Heusler VMn2Al (Fm-3m), (110) surface, 4.1 Å film | GGA-PBEsol (remark: doubtful) | mean distance to the nearest neighbour: 2.341 Å | distance between the film's outermost nuclei: 2.705 Å | shortest distance between two atoms: 2.285 Å
Lu (P63/mmc), (0001) surface, 10.7 Å film | GGA-PBEsol | mean distance to the nearest neighbour: 3.307 Å | distance between the film's outermost nuclei: 7.974 Å | shortest distance between two atoms: 3.307 Å
monoclinic SnGeS$_2$(010) surface (Cm, #8), 4.0 Å film | GGA-PBE | mean distance to the nearest neighbour: 2.500 Å | distance between the film's outermost nuclei: 2.186 Å | shortest distance between two atoms: 2.453 Å
orthorhombic WMoSi$_4$(110) surface (Cmme, #67), 7.8 Å film | GGA-PBEsol | mean distance to the nearest neighbour: 2.462 Å | distance between the film's outermost nuclei: 7.293 Å | shortest distance between two atoms: 2.358 Å
ScTaRu2Si2 (Pmn21), (100) surface, 6.0 Å film | GGA-PBE | mean distance to the nearest neighbour: 2.473 Å | distance between the film's outermost nuclei: 4.269 Å | shortest distance between two atoms: 2.331 Å
RuCuAl4 (I422), (100) surface, 8.9 Å film | r²SCAN | mean distance to the nearest neighbour: 2.507 Å | distance between the film's outermost nuclei: 7.226 Å | shortest distance between two atoms: 2.472 Å
rhombohedral InGaSe$_2$ (R3m, #160), two-dimensional structure, 1 layer | PBE+D3(BJ) | mean distance to the nearest neighbour: 2.572 Å | height between the outermost atoms: 5.129 Å | lattice constant a: 3.889 Å
tetragonal Mg$_2$PtAg(110) surface (P4/mmm, #123), 6.6 Å film | GGA-PBEsol | mean distance to the nearest neighbour: 2.683 Å | distance between the film's outermost nuclei: 4.652 Å | shortest distance between two atoms: 2.587 Å
CeCu2Ge2 (I4/mmm), (100) surface, 4.1 Å film | GGA-PBEsol | mean distance to the nearest neighbour: 2.521 Å | distance between the film's outermost nuclei: 2.370 Å | shortest distance between two atoms: 2.399 Å
monoclinic Mg$_2$SnBr$_6$ (C2/m, #12), two-dimensional structure, 2 layers | PBE+D3(BJ) | mean distance to the nearest neighbour: 2.714 Å | height between the outermost atoms: 9.744 Å | mean spacing of the layers: 6.365 Å
CuZnO$_2$, (110)-cut slab, about 8 Å thick ({110} on the underlying tetragonal axes), with Mg for the outermost Cu | GGA-PBEsol | mean distance to the nearest neighbour: 1.928 Å | height between the outermost atoms: 4.843 Å | distance from a replaced site to the nearest atom of the rest of the film: 1.962 Å
hexagonal ZnLa$_2$P$_2$Te(11$\bar{2}$0) surface (P$\bar{6}$m2, #187), 4.6 Å film | GGA-PBE | mean distance to the nearest neighbour: 2.553 Å | distance between the film's outermost nuclei: 2.750 Å | shortest distance between two atoms: 2.209 Å